formula; symmetry; method; Sommerfeld constant γ [mJ/(mol K²)]
ScZrTcRu; F-43m; PBEsol with the coupling to phonons; 20.76